Calculated properties

1. Li3CaMnP3 in No. 148: PET-OMat-S (machine-learned potential) C44 33.41 GPa, Voigt-Reuss-Hill Poisson ratio ν_VRH 0.253, longitudinal sound velocity v_l (polycrystalline) 5.807 km s⁻¹, aggregate shear-wave velocity V_S 3.338 km s⁻¹, elastic-constant Debye temperature T_D 421.2 K
2. ZrCu2Au in No. 225: PBE C44 81.83 GPa, Voigt-Reuss-Hill Poisson ratio ν_VRH 0.368
3. Cd3HgSe2Te2 in No. 156: Stillinger-Weber (force field) C44 20.22 GPa, Voigt-Reuss-Hill Poisson ratio ν_VRH 0.297, longitudinal sound velocity v_l (polycrystalline) 3.455 km s⁻¹, aggregate shear-wave velocity V_S 1.858 km s⁻¹, elastic-constant Debye temperature T_D 197.4 K
4. CdIn2HfO6 in No. 187: SevenNet-l3i5 (machine-learned potential) C44 38.25 GPa
5. LaYNi2O6 in No. 123: SevenNet-0 (machine-learned potential) C44 58.50 GPa
6. Ti3VWC5 in R3m: PET-OMat-S (machine-learned potential) C44 195.4 GPa, Voigt-Reuss-Hill Poisson ratio ν_VRH 0.228, longitudinal sound velocity v_l (polycrystalline) 8.351 km s⁻¹, aggregate shear-wave velocity V_S 4.957 km s⁻¹, elastic-constant Debye temperature T_D 758.7 K
7. Mg2LiPd3In2 in P-4m2: MACE-MPA-0 (machine-learned potential) C44 54.20 GPa
8. Hg3SSeTe in No. 156: PET-OMat-S (machine-learned potential) C44 12.43 GPa, Voigt-Reuss-Hill Poisson ratio ν_VRH 0.342, longitudinal sound velocity v_l (polycrystalline) 2.789 km s⁻¹, aggregate shear-wave velocity V_S 1.368 km s⁻¹, elastic-constant Debye temperature T_D 144.8 K
9. AgCu2Al in No. 225: PBEsol C44 77.75 GPa, direction-averaged Drude plasma frequency 9.141 eV, mean ρ_0 × λ over crystal directions 7.551 10⁻¹⁶ Ω m², Voigt-Reuss-Hill Poisson ratio ν_VRH 0.414
10. Zn6SSe5 in P3m1: PET-MAD-S 1.6 (machine-learned potential) C44 24.75 GPa, Voigt-Reuss-Hill Poisson ratio ν_VRH 0.296, longitudinal sound velocity v_l (polycrystalline) 4.478 km s⁻¹, aggregate shear-wave velocity V_S 2.409 km s⁻¹, elastic-constant Debye temperature T_D 284.8 K
11. In3PAs2 in No. 156: PBE (remark: doubtful) C44 22.91 GPa, Voigt-Reuss-Hill Poisson ratio ν_VRH 0.295, Vickers hardness predicted by an empirical model 3.705 GPa, longitudinal sound velocity v_l (polycrystalline) 4.071 km s⁻¹, aggregate shear-wave velocity V_S 2.196 km s⁻¹, elastic-constant Debye temperature T_D 238.7 K
12. Sn3Sb4 in P63/m: PET-MAD-S 1.6 (machine-learned potential) C44 7.68 GPa
13. Ag2W3O9 in No. 164: PET-OMAD-S (machine-learned potential) C44 152.4 GPa, Voigt-Reuss-Hill Poisson ratio ν_VRH 0.322, longitudinal sound velocity v_l (polycrystalline) 6.434 km s⁻¹, aggregate shear-wave velocity V_S 3.298 km s⁻¹, elastic-constant Debye temperature T_D 475.4 K
14. MoNbCo6 in P4/mmm: PET-OMat-S (machine-learned potential) C44 151.2 GPa, Voigt-Reuss-Hill Poisson ratio ν_VRH 0.270, longitudinal sound velocity v_l (polycrystalline) 6.232 km s⁻¹, aggregate shear-wave velocity V_S 3.498 km s⁻¹, elastic-constant Debye temperature T_D 509.2 K
15. TaIrCoAl in No. 99: SevenNet-0 (machine-learned potential) C44 56.03 GPa, Voigt-Reuss-Hill Poisson ratio ν_VRH 0.431, longitudinal sound velocity v_l (polycrystalline) 5.018 km s⁻¹, aggregate shear-wave velocity V_S 1.750 km s⁻¹, elastic-constant Debye temperature T_D 247.3 K
16. ordered HgS0.5Se0.5 in No. 156: PET-MAD-S 1.6 (machine-learned potential) C44 11.49 GPa, Voigt-Reuss-Hill Poisson ratio ν_VRH 0.376, longitudinal sound velocity v_l (polycrystalline) 2.974 km s⁻¹, aggregate shear-wave velocity V_S 1.324 km s⁻¹, elastic-constant Debye temperature T_D 146.6 K
17. Zr3Ge3N8 in R3: SevenNet-0 (machine-learned potential) C44 45.68 GPa, Voigt-Reuss-Hill Poisson ratio ν_VRH 0.394, longitudinal sound velocity v_l (polycrystalline) 6.071 km s⁻¹, aggregate shear-wave velocity V_S 2.535 km s⁻¹, elastic-constant Debye temperature T_D 354.1 K
18. Zn5HgSe5Te in No. 156: Stillinger-Weber (force field) C44 22.64 GPa
19. HfWN2 in No. 187: PET-OMAD-S (machine-learned potential) C44 154.2 GPa, Voigt-Reuss-Hill Poisson ratio ν_VRH 0.300, longitudinal sound velocity v_l (polycrystalline) 5.547 km s⁻¹, aggregate shear-wave velocity V_S 2.963 km s⁻¹, elastic-constant Debye temperature T_D 448.6 K
20. CdSiN2 in P3m1: PBE (remark: doubtful) C44 47.92 GPa, Voigt-Reuss-Hill Poisson ratio ν_VRH 0.302, longitudinal sound velocity v_l (polycrystalline) 6.202 km s⁻¹, aggregate shear-wave velocity V_S 3.304 km s⁻¹, elastic-constant Debye temperature T_D 474.0 K
21. HfSi4C5 in I-4: SevenNet-l3i5 (machine-learned potential) C44 124.0 GPa, Voigt-Reuss-Hill Poisson ratio ν_VRH 0.295, longitudinal sound velocity v_l (polycrystalline) 7.788 km s⁻¹, aggregate shear-wave velocity V_S 4.200 km s⁻¹, elastic-constant Debye temperature T_D 622.3 K
22. BiIn2GaO6 in R3: MACE-MPA-0 (machine-learned potential) C44 50.27 GPa, Voigt-Reuss-Hill Poisson ratio ν_VRH 0.341, longitudinal sound velocity v_l (polycrystalline) 5.275 km s⁻¹, aggregate shear-wave velocity V_S 2.591 km s⁻¹, elastic-constant Debye temperature T_D 365.7 K
23. NiAg2 in No. 139: MACE-MPA-0 (machine-learned potential) C44 58.35 GPa, Voigt-Reuss-Hill Poisson ratio ν_VRH 0.336, longitudinal sound velocity v_l (polycrystalline) 3.948 km s⁻¹, aggregate shear-wave velocity V_S 1.960 km s⁻¹, elastic-constant Debye temperature T_D 262.0 K
24. CuSe in No. 216: PBEsol C44 15.69 GPa, Voigt-Reuss-Hill Poisson ratio ν_VRH 0.443, longitudinal sound velocity v_l (polycrystalline) 3.950 km s⁻¹, aggregate shear-wave velocity V_S 1.267 km s⁻¹, elastic-constant Debye temperature T_D 158.9 K